Simulation summary

Crystal  System  Functional  Remark  Direction-averaged optical permittivity
t-HfO2 (space group P42/nmc) with uncompensated vacancies on 3.12% of the O sublattice  unstrained Hf32O62 supercell  LDA  not checked against measurements  5.68
tetragonal (P42/nmc) phase of Hf0.5Zr0.5O2 doped with Sc on 6.25% of cation sites, with 1.56% of the O sites vacant for charge compensation  lattice-matched to the polar phase's (001) plane under 0% biaxial strain, own minimum-energy orientation, cation disorder from a single Hf15Zr15Sc2O63 SQS  LDA  not checked against measurements  5.33
(Gd,Sc):ZrO2, tetragonal P42/nmc, 6.25% Gd plus 6.25% Sc cation-site substitution with compensating vacancies on 3.12% of O sites  cell and ions relaxed to zero stress, single Zr28Gd2Sc2O62 SQS cell  r2SCAN+rVV10  not checked against measurements  5.01
HfO2:In,Ta (3.12 and 3.12 cat%, respectively) in the monoclinic P21/c phase  cell and ions relaxed to zero stress, single Hf30InTaO64 SQS cell  r²SCAN  not checked against measurements  4.57
ZrO2:Ba (Pca2₁, 6.25% cation-site substitution, 3.12% of O sites vacant for charge balance)  cell and ions relaxed to zero stress, single Zr30Ba2O62 SQS cell  GGA-PBEsol  not checked against measurements  5.43
tetragonal-phase ZrO2 with space group P42/nmc  epitaxially strained to the (111) plane of the polar phase at -3% biaxial strain, in its own lowest-energy orientation  LDA  not checked against measurements  5.53
tetragonal (P42/nmc) Hf0.5Zr0.5O2 with Ba on 6.25% of the cation sites and compensating vacancies on 3.12% of the O sites  clamped to the polar phase's (001) plane at -2% biaxial strain, in its own lowest orientation, one quasi-random Hf15Zr15Ba2O62 cell  GGA-PBEsol  not checked against measurements; the tetragonal cell is distorted, and is tetragonal only on average  5.26
HfO2:Y,Ta (3.12 and 3.12 cat%, respectively) in the monoclinic P21/c phase  cell and ions relaxed to zero stress, single Hf30YTaO64 SQS cell  r2SCAN+rVV10  not checked against measurements  4.60
Si-doped t-Hf0.5Zr0.5O2 (P42/nmc, 6.25% Si on cation sites)  lattice-matched to the polar phase's (111) plane under +2% biaxial strain, own minimum-energy orientation, cation disorder from a single Hf15Zr15Si2O64 SQS  r2SCAN+rVV10  not checked against measurements; the tetragonal cell is distorted, and is tetragonal only on average  4.76
tetragonal (P42/nmc) phase of ZrO2 doped with Ba on 3.12% of cation sites, with 1.56% of the O sites vacant for charge compensation  lattice-matched to the polar phase's (111) plane under -2% biaxial strain, own minimum-energy orientation, cation disorder from a single Zr31BaO63 SQS  LDA  not checked against measurements  5.52
t-HfO2 (space group P42/nmc) with 12.5% Si placed in adjacent cation planes in turn, the planes perpendicular to b of the polar phase  unstrained Hf28Si4O64 supercell  HSE  not checked against measurements  4.34
polar orthorhombic HfO2 (space group Pca2_1) with 12.5% of the cations replaced by Y and 12.5% by Ta  cell and ions relaxed to zero stress, single Hf24Y4Ta4O64 SQS cell  LDA  not checked against measurements  5.22
polar orthorhombic (Pca21) ZrO2 with N on 3.12% of the anion sites and H on 3.12% of the anion sites  unstrained Zr32O60N2H2 supercell  LDA  not checked against measurements  5.66
polar Pca2₁ phase of Hf0.5Zr0.5O2 with 3.12 cat.% Ge  cell and ions relaxed to zero stress, single Zr16Hf15GeO64 SQS cell  r²SCAN  not checked against measurements  4.86
Ge-doped t-ZrO2 (P42/nmc, 6.25% Ge on cation sites)  lattice-matched to the polar phase's (001) plane under 0% biaxial strain, own minimum-energy orientation, cation disorder from a single Zr30Ge2O64 SQS  r2SCAN+rVV10  not checked against measurements  4.99
tetragonal (P42/nmc) HfO2 with Si on 3.12% of the cation sites and Ti on 3.12% of the cation sites  stress-free, one quasi-random Hf30SiTiO64 cell  HSE  not checked against measurements; the tetragonal cell is distorted, and is tetragonal only on average  4.43
HfO2:Al,V (3.12 and 3.12 cat%, respectively) in the monoclinic P21/c phase  cell and ions relaxed to zero stress, single Hf30AlVO64 SQS cell  GGA-PBEsol  not checked against measurements  5.09
polar orthorhombic (Pca21) ZrO2 with Ca on 6.25% of the cation sites and compensating vacancies on 3.12% of the O sites  stress-free, one quasi-random Zr30Ca2O62 cell  GGA-PBEsol  not checked against measurements; the polar phase is strongly distorted  5.37
polar orthorhombic (Pca21) HfO2 with Gd on 12.5% of the cation sites and Nb on 12.5% of the cation sites  stress-free, one quasi-random Hf24Gd4Nb4O64 cell  r²SCAN  not checked against measurements  4.88
HfO2:Al,V (6.25 and 6.25 cat%, respectively) in the monoclinic P21/c phase  cell and ions relaxed to zero stress, single Hf28Al2V2O64 SQS cell  HSE  not checked against measurements  4.35
Tb-substituted m-phase ZrO2 (P21/c) with a Tb cation fraction of 6.25% and a compensating O-vacancy fraction of 1.56%  cell and ions relaxed to zero stress, single Zr30Tb2O63 SQS cell  r2SCAN+rVV10  not checked against measurements  4.80
yttrium- and scandium-doped Pca2_1 HfO2 with the two dopants on 6.25% and 6.25% of the cation sites respectively and 3.12% of the O sites vacant for charge compensation  cell and ions relaxed to zero stress, single Hf28Y2Sc2O62 SQS cell  LDA  not checked against measurements  5.04
tetragonal (P42/nmc) phase of HfO2 doped with Ba on 6.25% of cation sites, with 3.12% of the O sites vacant for charge compensation  lattice-matched to the polar phase's (001) plane under 0% biaxial strain, own minimum-energy orientation, cation disorder from a single Hf30Ba2O62 SQS  LDA  not checked against measurements; the tetragonal cell is distorted, and is tetragonal only on average  5.08
t-ZrO2 (space group P42/nmc) with uncompensated vacancies on 1.56% of the O sublattice  Zr32O63 supercell in its lowest-energy orientation, clamped to the 0% biaxially strained (111) plane of the polar phase  LDA  not checked against measurements  5.86
HfO2:Gd (Pca2₁, 6.25% cation-site substitution, 1.56% of O sites vacant for charge balance)  cell and ions relaxed to zero stress, single Hf30Gd2O63 SQS cell  r²SCAN  not checked against measurements  4.66
Lu/Nb co-doped tetragonal ZrO2 (P42/nmc) with 3.12% Lu and 3.12% Nb on the cation sites  cell and ions relaxed to zero stress, single Zr30LuNbO64 SQS cell  r²SCAN  not checked against measurements  5.08
polar orthorhombic (Pca21) Hf0.5Zr0.5O2 with Se on 3.12% of the anion sites  cell and ions relaxed to zero stress, single Hf16Zr16O62Se2 SQS cell  GGA-PBEsol  not checked against measurements  5.70
ZrO2:Ga,V (6.25 and 6.25 cat%, respectively) in the monoclinic P21/c phase  cell and ions relaxed to zero stress, single Zr28Ga2V2O64 SQS cell  GGA-PBEsol  not checked against measurements  5.49
(La,Ge):ZrO2, tetragonal P42/nmc, 12.5% La plus 6.25% Ge cation-site substitution with compensating vacancies on 3.12% of O sites  cell and ions relaxed to zero stress, single Zr26La4Ge2O62 SQS cell  GGA-PBEsol  not checked against measurements; the tetragonal cell is distorted, and is tetragonal only on average  5.37
P21/c monoclinic Hf0.5Zr0.5O2 with cation-site Ta (6.25%) and anion-site N (3.12%)  cell and ions relaxed to zero stress, single Hf15Zr15Ta2O62N2 SQS cell  r²SCAN  not checked against measurements  4.85
Dy-substituted m-phase HfO2 (P21/c) with a Dy cation fraction of 18.8% and a compensating O-vacancy fraction of 4.69%  cell and ions relaxed to zero stress, single Hf26Dy6O61 SQS cell  GGA-PBEsol  not checked against measurements  4.76
monoclinic (P21/c) ZrO2 with Ta on 3.12% of the cation sites and N on 1.56% of the anion sites  stress-free, one quasi-random Zr31TaO63N cell  HSE  not checked against measurements  4.59